{"formula": "Ta6InBi", "sg": "Pm-3", "xc": "DFT-PBEsol", "electronic density of states near the Fermi level (within about 0.2 eV) [states/eV per atom]": 1.209}
{"formula": "tetragonal CoMn3", "sg": "I4/mmm", "xc": "DFT-PBEsol", "electronic density of states near the Fermi level (within about 0.2 eV) [states/eV per atom]": 1.443}